DFT results

At the SCAN level, the point defect Hg_Ag (10-fold site) in Ag1 O2 Sr1 [C2/m] (1 in 6) (remark: doubtful: it includes the strain energy of another functional's geometry) shows a substitution energy of 0.27 eV. At the HSE level, Y substituting for La in La3HfBi5 [P63/mcm] (1 in 12) shows a substitution energy of 0.65 eV. According to HSE, the point defect Ti_Ga in wurtzite GaP (1 in 18) (remark: doubtful: it includes the strain energy of another functional's geometry) has a substitution energy of 0.53 eV. According to r2SCAN+rVV10+SOC, Cd substituting for Cu (6-fold site) in LaCu7O12 [Im-3] (1 in 14) (remark: doubtful: it includes the strain energy of another functional's geometry) has a substitution energy of 0.07 eV. At the MACE-MPA-0 (machine-learned potential) level, the point defect B_Si in ordered Sn₀.₅Ge₁.₅SiN₄ [R3̄m] (1 in 4) shows a substitution energy of 1.91 eV. At the GGA-PBEsol level, the point defect Mn_Ta in double perovskite Sr₂AlTaO₆ [Fm3̄m] (1 in 4) shows a substitution energy of 6.22 eV. At the r²SCAN level, the point defect Sb_P (4-fold site) in Cu4 Ge1 P3 Sr2 [P4̄m2] (1 in 12) shows a substitution energy of 0.37 eV. At the rMS-RPBEl level, the point defect P_Ge (site 4 of 4) in C1 Ge4 Si5 [P1] (1 in 12) (remark: doubtful: it includes the strain energy of another functional's geometry) shows a substitution energy of -0.10 eV.